Computed values

At the r²SCAN+rVV10 with HSE06 band edges level, tetragonal Sr4P2O (001) grown on tetragonal NiF2 (100) shows a valence band offset (film relative to the substrate) of 3.78 eV and a conduction band offset (film relative to the substrate) of -0.299 eV. At the r²SCAN+rVV10 with HSE06 band edges level, orthorhombic Ba5Sb4 (100) grown on tetragonal SnO2 (110) shows a valence band offset (film relative to the substrate) of 2.89 eV and a conduction band offset (film relative to the substrate) of 0.752 eV. According to r²SCAN+rVV10 with HSE06 band edges, P63/mmc MoSe2(0001) on Pnma GdScO3(110) (remark: 4f levels left out) has a valence band offset (film relative to the substrate) of 0.825 eV and a conduction band offset (film relative to the substrate) of -4.06 eV. At the r²SCAN+rVV10 with HSE06 band edges level, cubic TlCl (110) grown on tetragonal CuGaS2 (110) shows a valence band offset (film relative to the substrate) of -1.25 eV and a conduction band offset (film relative to the substrate) of -1.16 eV. According to r²SCAN+rVV10 with HSE06 band edges, I-42d CuPN2(100) on P63mc CdSe(0001)A has a valence band offset (film relative to the substrate) of -0.0143 eV and a conduction band offset (film relative to the substrate) of 1.82 eV. According to r²SCAN+rVV10 with HSE06 band edges, trigonal BaMg2Bi2 (0001) grown on cubic InP (111)B has a valence band offset (film relative to the substrate) of 0.457 eV and a conduction band offset (film relative to the substrate) of -0.355 eV. At the r²SCAN+rVV10 with HSE06 band edges level, cubic AgSbF6 (110) grown on tetragonal HgCdTe2 (100) [zincblende (110)] shows a valence band offset (film relative to the substrate) of -2.47 eV and a conduction band offset (film relative to the substrate) of 0.436 eV. At the r²SCAN+rVV10 with HSE06 band edges level, tetragonal LaCuOSe (102) grown on cubic SrTiO3 (100) shows a valence band offset (film relative to the substrate) of 2.18 eV and a conduction band offset (film relative to the substrate) of 1.47 eV. According to r²SCAN+rVV10 with HSE06 band edges, tetragonal K2MgH4 (001) grown on tetragonal HgCdTe2 (001) [zincblende (100)] has a valence band offset (film relative to the substrate) of -0.726 eV and a conduction band offset (film relative to the substrate) of 3.44 eV. According to r²SCAN+rVV10 with HSE06 band edges, cubic Si (100) grown on tetragonal InGaP2 (112) [zincblende (110)], coincidence cell 3 has a valence band offset (film relative to the substrate) of 0.430 eV and a conduction band offset (film relative to the substrate) of -0.235 eV. According to r²SCAN+rVV10 with HSE06 band edges, rhombohedral Bi2GeTe4 (0001) grown on cubic Si (100), coincidence cell 4 has a valence band offset (film relative to the substrate) of -0.147 eV and a conduction band offset (film relative to the substrate) of -0.919 eV. According to r²SCAN+rVV10 with HSE06 band edges, Cmce Bi2TeO6(110) on Fm-3m NaCl(100), fit 2 has a valence band offset (film relative to the substrate) of 0.272 eV and a conduction band offset (film relative to the substrate) of -3.45 eV.